{"compound": "β-Si3N4(0001) (NH2: 6.0 nm⁻², NH: 6.0 nm⁻²)", "system": "etch step (*N)2(*NH)SiH + HF(g) → (*N)2(*NH)SiF + H2(g) (HF replacing H), computational cell spanning 1.50 nm² in the surface plane", "method": "transition-state theory on rev-vdW-DF2//r²SCAN+rVV10", "remark": "r2SCAN+rVV10 missed its lab check on barriers", "log10 of the forward rate per vacant site (s⁻¹) from the gas at a reactant partial pressure of 1 Torr and 25 °C": -13.3, "log10 of the forward rate per vacant site (s⁻¹) from the gas at a reactant partial pressure of 1 Torr and 250 °C": -6.4, "log10 of the forward rate per vacant site (s⁻¹) from the gas at a reactant partial pressure of 1 Torr and 600 °C": -2.6, "log10 of the rate constant in s⁻¹ for passage from the adsorbed state through the TS at 25 °C": -12.1, "log10 of the rate constant in s⁻¹ for passage from the adsorbed state through the TS at 250 °C": -1.4, "log10 of the rate constant in s⁻¹ for passage from the adsorbed state through the TS at 600 °C": 4.4}
{"compound": "H-terminated Si(111) (one H per surface Si atom)", "system": "etch step (*Si)SiI3 + H2O(g) → *SiH + SiI3(OH)(g) (H2O breaking the last Si-Si back bond), computational cell spanning 1.15 nm² in the surface plane", "method": "transition-state theory on HSE06-D3(BJ)//r²SCAN+rVV10 with a ωB97M-V cluster correction", "remark": "r2SCAN+rVV10 missed its lab check on barriers; a lower path may exist", "log10 of the forward rate per vacant site (s⁻¹) from the gas at a reactant partial pressure of 1 Torr and 25 °C": -28.6, "log10 of the forward rate per vacant site (s⁻¹) from the gas at a reactant partial pressure of 1 Torr and 250 °C": -15.4, "log10 of the forward rate per vacant site (s⁻¹) from the gas at a reactant partial pressure of 1 Torr and 600 °C": -8.2, "log10 of the rate constant in s⁻¹ for passage from the adsorbed state through the TS at 25 °C": -22.8, "log10 of the rate constant in s⁻¹ for passage from the adsorbed state through the TS at 250 °C": -8.7}
{"compound": "SiO2(101) surface (α-cristobalite) bearing 4.9 OH/nm² as single silanols", "system": "reaction O-Si(nPr)Cl2* + H → O-SiCl2* + C3H8 (ligand's removal by a hydrogen atom; following O-H* + Si(nPr)Cl3 → O-Si(nPr)Cl2* + HCl; the grafted Si is bonded to one O of the surface), cell cross-section 1.63 nm² parallel to the surface", "method": "transition-state theory on HSE06-D3(BJ)//r²SCAN+rVV10", "remark": "not checked against measurements", "log10 of the rate in s⁻¹ per unoccupied site for gas-phase reactant at 1 Torr crossing the barrier at 100 °C": -10.5, "log10 of the rate in s⁻¹ per unoccupied site for gas-phase reactant at 1 Torr crossing the barrier at 200 °C": -7.1, "log10 of the rate in s⁻¹ per unoccupied site for gas-phase reactant at 1 Torr crossing the barrier at 300 °C": -4.9, "log10 of the rate in s⁻¹ per unoccupied site for gas-phase reactant at 1 Torr crossing the barrier at 400 °C": -3.4}
{"compound": "H-covered Si(001)-2×1", "system": "reaction Si3H8(g) + H* → SiH3* + Si2H6(g) (exchange with a surface group; the molecule's Si atom gives one of its own H atoms to the leaving group, and takes the surface's) at a surface Ge atom next to Ge, 2.36 nm² cell", "method": "transition-state theory on ωB97M-V//r²SCAN+rVV10 with a CCSD(T) cluster correction", "remark": "not checked against measurements", "log10 of the rate in s⁻¹ per unoccupied site for gas-phase reactant at 1 Torr crossing the barrier at 400 °C": -10.1, "log10 of the rate in s⁻¹ per unoccupied site for gas-phase reactant at 1 Torr crossing the barrier at 600 °C": -7.3, "log10 of the rate in s⁻¹ per unoccupied site for gas-phase reactant at 1 Torr crossing the barrier at 800 °C": -5.6, "log10 of the rate in s⁻¹ per unoccupied site for gas-phase reactant at 1 Torr crossing the barrier at 1000 °C": -4.4, "common logarithm of the rate constant in s⁻¹ for the adsorbed reactant to cross the barrier at 400 °C": -2.3, "common logarithm of the rate constant in s⁻¹ for the adsorbed reactant to cross the barrier at 600 °C": 1.2}